DFT results

Within HSE06, La<sub>2</sub>YO<sub>3</sub> [P-3m1, trigonal] ((0001)-plane biaxial strain: -1.2%) is found to have a density of electronic states g(E) within roughly 0.2 eV on either side of the Fermi level of 0.397 states/eV per atom, an E<sub>strain</sub> of 2.358 meV/atom and an average in-plane normal stress (+ tensile, − compressive) of -1.994 GPa. Mg<sub>2</sub>Y [I4/mmm, tetragonal] was studied in r2SCAN, where its density of electronic states g(E) within roughly 0.2 eV on either side of the Fermi level equals 0.772 states/eV per atom, its mean Fermi velocity ⟨v<sub>F</sub>⟩ equals 4.839 10⁵ m/s, its orientationally averaged unscreened plasma frequency equals 4.805 eV, its Drude ħω_p (ab-plane component) equals 4.967 eV, its c-axis Drude plasma frequency equals 4.464 eV and its orientationally averaged ρλ figure of merit equals 13.05 10⁻¹⁶ Ω m². PtZn3 [P-6m2] was studied in rSCAN, where its density of electronic states g(E) within roughly 0.2 eV on either side of the Fermi level equals 0.349 states/eV per atom and its mean Fermi velocity ⟨v<sub>F</sub>⟩ equals 7.974 10⁵ m/s. Within MS1, 2H-TaS<sub>2</sub> ((0001)-plane biaxial strain: +1.5%) is found to have a density of electronic states g(E) within roughly 0.2 eV on either side of the Fermi level of 0.804 states/eV per atom. Within WC, CaMgAgAuCd [C222<sub>1</sub>, orthorhombic] is found to have a density of electronic states g(E) within roughly 0.2 eV on either side of the Fermi level of 0.491 states/eV per atom. Sr2CdIn3 [Cm] was studied in HSE06, where its density of electronic states g(E) within roughly 0.2 eV on either side of the Fermi level equals 0.306 states/eV per atom. D019 WCo<sub>3</sub> was studied in PBEsol+SOC, where its density of electronic states g(E) within roughly 0.2 eV on either side of the Fermi level equals 0.752 states/eV per atom, its maximum site-projected spin moment equals 0.345 Bohr magnetons and its maximum absolute m<sub>orb</sub> over all atomic sites equals 0.013 Bohr magnetons. Within LDA, Zn<sub>3</sub>Si [Pmm2, orthorhombic] is found to have a density of electronic states g(E) within roughly 0.2 eV on either side of the Fermi level of 0.298 states/eV per atom and a mean Fermi velocity ⟨v<sub>F</sub>⟩ of 11.92 10⁵ m/s. Zr<sub>3</sub>MnO [Pm-3m, cubic] was studied in SCAN+rVV10, where its density of electronic states g(E) within roughly 0.2 eV on either side of the Fermi level equals 0.744 states/eV per atom, its spin polarization P close to the Fermi level equals -36.35 % and its maximum site-projected spin moment equals 3.868 Bohr magnetons. Mo<sub>4</sub>WRu<sub>3</sub> [I4/mmm, tetragonal] was studied in PBEsol, where its density of electronic states g(E) within roughly 0.2 eV on either side of the Fermi level equals 1.358 states/eV per atom. Within LDA, gamma''-NbNi3 [I4/mmm] (-0.5% uniaxial strain along [110]) is found to have a density of electronic states g(E) within roughly 0.2 eV on either side of the Fermi level of 0.405 states/eV per atom, a mean Fermi velocity ⟨v<sub>F</sub>⟩ of 4.154 10⁵ m/s, an E<sub>strain</sub> of 0.275 meV/atom and an axial stress under uniaxial loading (tensile positive) of -1.531 GPa. Within PBEsol, MgAlIn2 [I-4m2] (-3% biaxial strain in the (001) plane) is found to have a density of electronic states g(E) within roughly 0.2 eV on either side of the Fermi level of 0.415 states/eV per atom, a mean Fermi velocity ⟨v<sub>F</sub>⟩ of 12.74 10⁵ m/s and an average in-plane normal stress (+ tensile, − compressive) of -1.045 GPa. Within r2SCAN, TiRuSi [P-62m, hexagonal] (keeping the TiCoSi lattice) is found to have a density of electronic states g(E) within roughly 0.2 eV on either side of the Fermi level of 0.491 states/eV per atom. TiV<sub>2</sub>S<sub>3</sub>Se<sub>3</sub> [P3m1, trigonal] was studied in r²SCAN+D3(BJ), where its density of electronic states g(E) within roughly 0.2 eV on either side of the Fermi level equals 0.405 states/eV per atom, its spin polarization P close to the Fermi level equals 70.24 % and its maximum site-projected spin moment equals 1.220 Bohr magnetons. SrLaZnIn [F-43m] was studied in AM05, where its density of electronic states g(E) within roughly 0.2 eV on either side of the Fermi level equals 0.733 states/eV per atom and its mean Fermi velocity ⟨v<sub>F</sub>⟩ equals 3.077 10⁵ m/s. Within r2SCAN, YP<sub>2</sub> [P6/mmm, hexagonal] is found to have a density of electronic states g(E) within roughly 0.2 eV on either side of the Fermi level of 0.338 states/eV per atom and a mean Fermi velocity ⟨v<sub>F</sub>⟩ of 10.27 10⁵ m/s. Zr<sub>3</sub>S<sub>3</sub>Se<sub>2</sub>Te [P3m1, trigonal] ((0001)-plane biaxial strain: -2.4%) was studied in rVV10, where its density of electronic states g(E) within roughly 0.2 eV on either side of the Fermi level equals 0.239 states/eV per atom, its E<sub>strain</sub> equals 11.45 meV/atom and its average in-plane normal stress (+ tensile, − compressive) equals -3.265 GPa. TiNb2Mo3 [P4/mmm] was studied in WC, where its density of electronic states g(E) within roughly 0.2 eV on either side of the Fermi level equals 1.107 states/eV per atom. Within OFR2, YV<sub>2</sub>Ga<sub>2</sub> [I4/mmm, tetragonal] is found to have a density of electronic states g(E) within roughly 0.2 eV on either side of the Fermi level of 0.952 states/eV per atom. Al<sub>2</sub>B<sub>3</sub>As<sub>3</sub>Sb<sub>2</sub> [Imm2, orthorhombic] (16 GPa) was studied in HISS, where its density of electronic states g(E) within roughly 0.2 eV on either side of the Fermi level equals 0.134 states/eV per atom. Within WC, HfScCu [I4mm] is found to have a density of electronic states g(E) within roughly 0.2 eV on either side of the Fermi level of 1.315 states/eV per atom and a mean Fermi velocity ⟨v<sub>F</sub>⟩ of 2.222 10⁵ m/s. CaAlF6 [Fm-3m] (+1.5% uniaxial strain along [111], other dimensions held) was studied in r2SCAN, where its density of electronic states g(E) within roughly 0.2 eV on either side of the Fermi level equals 1.429 states/eV per atom, its E<sub>strain</sub> equals 0.887 meV/atom and its axial stress under uniaxial loading (tensile positive) equals 1.044 GPa. Zn<sub>5</sub>Ag [P4/mmm, tetragonal] was studied in HISS, where its density of electronic states g(E) within roughly 0.2 eV on either side of the Fermi level equals 0.218 states/eV per atom. Ta<sub>2</sub>NbC<sub>2</sub>Si [I4mm, tetragonal] was studied in HISS, where its density of electronic states g(E) within roughly 0.2 eV on either side of the Fermi level equals 0.135 states/eV per atom. FeRh<sub>2</sub>In [P4/mmm, tetragonal] (12 GPa) was studied in r²SCAN+SOC, where its density of electronic states g(E) within roughly 0.2 eV on either side of the Fermi level equals 0.596 states/eV per atom, its maximum site-projected spin moment equals 3.364 Bohr magnetons and its maximum absolute m<sub>orb</sub> over all atomic sites equals 0.040 Bohr magnetons. ordered CuS<sub>0.25</sub>Se<sub>0.25</sub>Te<sub>0.5</sub> [P3m1, trigonal] ((10-10) biaxial strain, ε<sub>∥</sub> = +3%, ε<sub>⊥</sub> = 0) was studied in PBEsol+D3(BJ), where its density of electronic states g(E) within roughly 0.2 eV on either side of the Fermi level equals 0.811 states/eV per atom. Ni<sub>6</sub>BSi<sub>2</sub> [P-62m, hexagonal] was studied in OFR2, where its density of electronic states g(E) within roughly 0.2 eV on either side of the Fermi level equals 0.454 states/eV per atom. Within r2SCAN, MoAl<sub>4</sub> [R-3m, rhombohedral] is found to have a density of electronic states g(E) within roughly 0.2 eV on either side of the Fermi level of 0.417 states/eV per atom, an orientationally averaged unscreened plasma frequency of 6.783 eV, a Drude ħω_p (ab-plane component) of 7.375 eV, a c-axis Drude plasma frequency of 5.410 eV, an orientationally averaged ρλ figure of merit of 9.576 10⁻¹⁶ Ω m² and a ρλ figure of merit for basal-plane transport of 8.300 10⁻¹⁶ Ω m². Within r2SCAN, Ta<sub>3</sub>W<sub>2</sub> [I4/mmm, tetragonal] is found to have a density of electronic states g(E) within roughly 0.2 eV on either side of the Fermi level of 0.842 states/eV per atom, an orientationally averaged unscreened plasma frequency of 7.133 eV, a Drude ħω_p (ab-plane component) of 7.574 eV, a c-axis Drude plasma frequency of 6.159 eV, an orientationally averaged ρλ figure of merit of 6.484 10⁻¹⁶ Ω m² and a ρλ figure of merit for basal-plane transport of 5.688 10⁻¹⁶ Ω m². Within MGGAC, ZrGe<sub>2</sub> [Fddd, orthorhombic] is found to have a density of electronic states g(E) within roughly 0.2 eV on either side of the Fermi level of 0.310 states/eV per atom. Within PBEsol, YZn3Co2 [Cmmm] is found to have a density of electronic states g(E) within roughly 0.2 eV on either side of the Fermi level of 0.762 states/eV per atom, a spin polarization P close to the Fermi level of -30.08 % and a maximum site-projected spin moment of 0.977 Bohr magnetons. Within PBEsol, Ti<sub>2</sub>CuPd<sub>5</sub> [I4/mmm, tetragonal] ((001)-plane biaxial strain: -1.2%) (remark: doubtful: two programs disagree under PBEsol) is found to have a density of electronic states g(E) within roughly 0.2 eV on either side of the Fermi level of 1.062 states/eV per atom.